DFT results

Task: estimate the DFT-PBEsol result for the [011] step on the (100) surface of Ni (Fm3̄m, cubic) (obtained from the unreconstructed stepped (11 1̄ 1) surface with single-layer steps and 13.5 Å terraces) (remark: such dipoles came out smaller than the few measured ones).
Answer: step dipole per period along the edge (positive values lower the work function) 0.076 D

Q: What does RPBE on rescaled PBEsol geometries give for the step along [0001] on the (10-10) surface of Co (P63/mmc) (unreconstructed, terrace ending in a close pair of planes, one layer high, from the vicinal (6-1-50) surface with terraces 13.5 Å wide, lowest-energy edge termination in PBEsol, whose least coordinated atom is Co with 7 neighbours) (remark: such dipoles came out smaller than the few measured ones)?
A: The step dipole per period along the edge (positive values lower the work function) is 0.173 D.